Calculated properties

HSE06-D3(BJ) gives the band of the antisymmetric N-H stretch of weakly hydrogen-bonded NH2 bonded to Hf and Si (one mode per cell) at the reacting site after the step N-H* + HfCl4 → N-HfCl3* + HCl on α-cristobalite SiO2(101) with a surface NH2 density of 4.9 nm⁻² (supercell cross-section 1.6 nm²) (remark: not checked against measurements; one of several forms of this termination; the product may have lower forms) an out-of-plane IR intensity per cell of 11 km/mol.